Computed values

Formula, Space group, Case, Functional, Remark, Computed band gap [eV]
tantalum tungsten nitride TaWN, "P31m, trigonal", -, PBEsol+SOC, -, 0.00
InSbS₃, "Cmc2₁, orthorhombic", "+2.4% uniaxial strain along [010], other dimensions held", DFT-LDA, -, 0.53
molybdenum nickel germanide MoNiGe, "Imma, orthorhombic", -, SOGGA, -, 0.00
intermetallic Fe₃GaAl₂, "P4/mmm, tetragonal", -, HSE03, doubtful: it relaxed to a cell whose proportions differ from the given one's by over 8%, 0.00
MgCu₂GeTe₃Se, "Cm, monoclinic", -, GW (G0W0@r2SCAN), -, 0.67
lithium copper gallium selenide LiCuGa₂Se₄, "I4̄2m, tetragonal", +0.5% uniaxial strain along [100], DSH, -, 2.13
ordered In₀.₅Ga₀.₅S₀.₅Se₀.₅, "Cm, monoclinic", "-2.25% biaxial strain in the (001) plane, other dimensions held", r2SCAN-L, -, 1.51
I₂Cl, "C2, monoclinic", -, HSE06+D3(BJ), -, 2.32
lanthanum nickel silicide LaNiSi₂, "R3̄m, rhombohedral", on the lattice of SrNiSi2, HISS, -, 0.00
ordered CsK₀.₅Rb₀.₅S, "P4̄m2, tetragonal", -, HSE, -, 2.83
ordered Cd₀.₆Zn₀.₄S₀.₂Te₀.₈, "Cm, monoclinic", "-3.6% biaxial strain in the (010) plane, other dimensions held", HSE, -, 1.88
intermetallic Sr₃Ag₂Zn, "P2/m, monoclinic", -, HSE12, -, 0.00